Calculated properties

formula; system; functional; remark; minimum migration barrier over directions, relative to the bulk value [eV]; migration barrier in the easiest direction minus the bulk's, plus the segregation energy [eV]
diffusion of the Al self-interstitial along the Σ7 (321)[-111] symmetric tilt grain boundary in CsCl-type RuAl; -; GGA-PBEsol; "not checked against measurements; a path might leave an antisite behind; may depend on the cell's width; the defect's lowest form includes an antisite, and might come apart"; 0.68; -3.55
diffusion of the Si vacancy along the coincidence interface of Pnma NiSi(010) with two sheets of graphene; matched at 4:21 surface cells, rotated by 12.6°, graphene strained by 2.4% and 1%; RPBE+D4; "the same calculation in r2SCAN missed its lab check; an idealized interface; its dispersion energy is unsure"; 0.49; -0.93